Cu5 Ti1 Zn6 in Immm by DFT-r2SCAN → electronic density of states at the Fermi level N(E_F) 0.30 per eV per atom
Li5 S8 Zr3 in R3̄m by DFT-r2SCAN → electronic density of states at the Fermi level N(E_F) 0.28 per eV per atom
Pd8 Sn2 Ti1 in C2/m by DFT-r2SCAN → electronic density of states at the Fermi level N(E_F) 0.46 per eV per atom
Ba2 O5 V2 in P4/mmm by r2SCAN+U → electronic density of states at the Fermi level N(E_F) 0.28 per eV per atom
ordered W₀.₂₅Mo₀.₇₅ in Cm by DFT-r2SCAN → electronic density of states at the Fermi level N(E_F) 0.47 per eV per atom
Pd5AgBi2 in I4/mmm by DFT-r2SCAN → electronic density of states at the Fermi level N(E_F) 0.38 per eV per atom
Au1 F1 in Pnma by r2SCAN+rVV10 → electronic density of states at the Fermi level N(E_F) 0.054 per eV per atom
Al1 V1 Zr1 in Amm2 by DFT-r2SCAN → electronic density of states at the Fermi level N(E_F) 0.73 per eV per atom
Mn1 Ni5 Rh2 in Pbam by DFT-r2SCAN → electronic density of states at the Fermi level N(E_F) 1.04 per eV per atom
K1 Nb4 O6 in P4/mmm by DFT-r2SCAN → electronic density of states at the Fermi level N(E_F) 0.26 per eV per atom
C1b MnPtSb by DFT-r2SCAN → electronic density of states at the Fermi level N(E_F) 0.30 per eV per atom
In2 Pt9 Sc1 in P4/mmm by DFT-r2SCAN → electronic density of states at the Fermi level N(E_F) 0.72 per eV per atom